With r2SCAN meta-GGA, we obtain for P on Ga's site in zinc-blende GaAs in F-43m (charge 0, atom: As with 1 P at 2.35 Å and 3 Ga at 2.48 to 2.50 Å, 2.4 Å from the defect) (remark: metastable, as the same atoms form a lower defect) a Bader charge of As (ground state) of -0.41 e and a change in the Bader charge of As (from the perfect crystal) of 0.26 e.